First-principles data

When the reaction Al(EtCp)* → Al* + (EtCp)* on Al-terminated Ni2Al3(10-11) is calculated with r2SCAN+rVV10//rev-vdW-DF2 (remark: this method puts whole depositions too far uphill), the ΔE_r (each adsorbed species calculated separately) is -0.74 eV.